## WMo3S8 (Pm)
PBE+D3(BJ) results
volume: 17 Å³ per atom

## MoSeTe (P-3m1)
r2SCAN+D3(BJ) results
volume: 23 Å³ per atom